compound & symmetry & case & theory & conduction-band effective mass [m₀] \\
\hline
C$_7$H$_5$P & Pc, no. 7 & [010] axis strained by +1%, remaining dimensions unchanged & r²SCAN+D3(BJ) & 2.15 \\
MgSn$_2$I$_6$ & C2/m, no. 12 & - & rev-vdW-DF2 & 0.42 \\
PNi$_2$GaO$_6$ & R3, no. 146 & - & r²SCAN & 0.41 \\
Sr$_2$Te$_3$ & P$\bar{1}$, no. 2 & cell parameters taken from Sr$_2$Se$_3$ & optB88-vdW & 0.11 \\